According to r2SCAN on HSE06 geometries, Cu on Ge's site in rutile GeO2 (space group P42/mnm) (charge -1, spin 1, about D2h symmetry) has a net spin on all the Cu atoms of 1.07 electrons, a net spin on all the Ge atoms of 0.01 electrons and a net spin on all the O atoms of 0.92 electrons. At the r2SCAN+rVV10 level, the reaction Ti-O + H2O → Ti-OH + H-O of one molecule with one Ti-O bond in non-crystalline TiO2 (at a typical Ti–O–Ti linkage of 155°, breaking bond 1.77 Å, target Ti bonded to 6 O, leaving O to 2 Ti) (remark: this method missed its lab check on reaction energies; a learned potential made the glass; other bonds change too; the search is unsure in glasses with a metal; the attacked bond doesn't fully break) shows a reaction energy (from the free gas and the empty glass, negative if favourable) of 0.41 eV. At the r²SCAN level, an In atom (bonded to 5 O; 3.29 Å from the defect) at an O vacancy (charge +2; the missing O was bonded to 1 In, 1 Ga and 1 Zn; nearest metals In at 2.2 Å, Zn at 2.7 Å, Ga at 2.8 Å, Zn at 3.0 Å and Zn at 3.2 Å) in reduced-density amorphous InGaZnO4 (ρ = 5.24 g cm⁻³) (remark: such values missed their lab check, which had only other elements; a learned potential made the glass) shows a quadrupole coupling C_Q of ¹¹⁵In of -189 MHz and a field-gradient asymmetry η of 0.28. At the scalar-relativistic CCSD(T) level, an isolated system of one neutral argon atom and one neutral rubidium atom (most stable electronic state found, E = 0 for the dissociated atoms) (remark: not checked against measurements) shows an interaction energy (2.6 Å apart) of 0.744 eV, an interaction energy (2.8 Å apart) of 0.381 eV, an interaction energy (3 Å apart) of 0.203 eV, an interaction energy (3.25 Å apart) of 0.102 eV and an interaction energy (3.5 Å apart) of 0.057 eV. At the RPBE//r2SCAN+rVV10 level, the reaction SiH4(g) → SiH3* + H* (dissociative adsorption) at two bonded surface atoms (bare Si and bare Si) on H-covered Si(110) surface, apart from the reacting sites (1.25 nm² slab cell) (remark: r2SCAN+rVV10 missed its lab check on barriers) shows an activation barrier (from the adsorbed state) of 0.34 eV, a transition-state energy (relative to the separated reactants) of 0.48 eV, a reverse barrier of 2.16 eV and an overall barrier (largest rise from any state to a later one) of 0.48 eV. At the DD-PBE0 level, a substitutional nitrogen impurity (N_O) in an amorphous oxide of Ga and Zn in the atomic ratio 1:1 (in place of an O atom that was bonded to two Ga (1.92, 1.96 Å) and two Zn (2.00, 2.21 Å)) (remark: a learned potential made the glass; not checked against measurements, and a related check on crystals missed; one site in one model) shows a reaction energy of filling the O vacancy (negative if favourable) (from ½N2, charge 0 when empty and -1 when filled, Fermi level at the conduction band minimum) of -1.83 eV and a reaction energy of filling the O vacancy (negative if favourable) (from ½N2, charge +2 when empty and -1 when filled, Fermi level at the conduction band minimum) of -3.70 eV. At the HISS level, regular Si-Si bond near the Si4O5N2/Si(001) interface (1.0 Å into the Si from interface 1, total charge +1, reaction: among the atoms of Si-H-Si, a step that breaks Si-H and Si-H and forms Si-Si and O-H) (remark: one path at one site in one model; a more direct path may be much lower; the products have a lower arrangement; not checked against measurements) shows a reverse barrier of 0.85 eV. At the ωB97M-V/SMD//B3LYP-D4 level, Ge–Ge bond scission by OH⁻ in water for the germanium model cluster GeH2(OH)–GeH3 (3 additional explicit water molecules, 1 M etchant, associative mechanism) (remark: this method missed its lab check) shows an electronic energy of the product complex relative to the separated reactants of -44.4 kJ/mol. According to transition-state theory on r2SCAN+rVV10, the reaction N-H* + hexyne → N-(hexyne·H)* (hexyne = 3-hexyne) on NH2/NH-terminated amorphous Si3N4 (4.3 NH2/nm², 4.3 NH/nm²) (1.16 nm² slab cell, gas phase at 10 Pa) (remark: this method missed its lab check on sticking probabilities; its edge-sharing tetrahedra may be unusually reactive; one patch of a glass that a learned potential made; the slab has a lower form) has a Arrhenius activation energy of the reaction from the adsorbed state (250 °C) of 1.87 eV, a log10 of the prefactor of the reaction from the adsorbed state in s⁻¹ (250 °C) of 11.1, a log10 of the rate constant of the reaction from the adsorbed state in s⁻¹ (250 °C) of -6.9, a log10 of the reverse rate constant in s⁻¹ (250 °C) of -12.2 and a log10 of the reaction probability per collision (250 °C) of -17.7. At the r²SCAN level, the (111) CTB in aluminum arsenide AlAs (space group F-43m) (rotation twin, hole density of 10×10²⁰ /cm³ in the valence band) (remark: not checked against measurements) shows a fault energy of 10.7 mJ/m². According to PBEsol, the band of the bend of SiH bonded to three C (6 modes per cell) at the reacting site before the step SiH4(g) → SiH3* + H* (at two bonded surface atoms (bare Si and bare C)) on 4H-SiC(11-20) covered with hydrogen except at the reacting site (lateral cell size 1.1 nm²) (remark: less sure, as it couples to atoms that were held) has a harmonic wavenumber (intensity-weighted mean) of 753 cm-1. At the rev-vdW-DF2 level, the reaction WOF4* + SiCl3* → WOF3* + SiCl3F* on Si-terminated tetragonal WSi2(112) (remark: further bonds break past the saddle) shows a W-F distance in the transition state (breaking bond) of 2.22 Å, a F-Si distance in the transition state (forming bond) of 1.93 Å, a magnitude of the transition state's imaginary frequency (rigid slab) of 85 cm-1, a net Bader charge on the adsorbate in the transition state of -0.79 e and a zero-point correction to the forward barrier of -0.03 eV. At the r2SCAN+rVV10//rev-vdW-DF2 level, MoOCl4* + SiH3* -> MoOCl3* + SiH3Cl* on Si-terminated Mo3Si (110) (remark: this method puts whole depositions too far uphill) shows a reaction energy (each species adsorbed separately) of -0.52 eV. According to r2SCAN on r2SCAN+rVV10 geometries, a surface Al atom (bonded to 6 Ru and 2 Al, and to O of the adsorbate; 0.1 Å above the adsorbate-free surface's top heavy atom) beside intact adsorbed acetylacetone (enol) on bare RuAl(110) (coverage 1.00 per nm²) has a Bader charge of Al (ground state) of 1.90 e and a Bader charge of Al (with the core hole, counting its charge) of 0.63 e. According to rev-vdW-DF2, a 2-atom Cu cluster on bare hexagonal La2O3(0001) (no reaction with the surface) (remark: the same calculation in r2SCAN+rVV10 missed its lab check) has an energy of the heaped or upright form less the flat-lying form of 0.12 eV. At the r2SCAN+rVV10 level, (0001)-oriented wurtzite GaN between short-circuited tantalum-terminated TaN(111) electrodes (8 cation layers thick, rock-salt TaN strained to match the film, single domain) (remark: not checked against measurements; an interface reacted; a band edge is near the Fermi level in r2SCAN+rVV10, so carriers may spill into the film) shows an out-of-plane electric field in the film (negative if it opposes the polarization) of -2.4 MV/cm.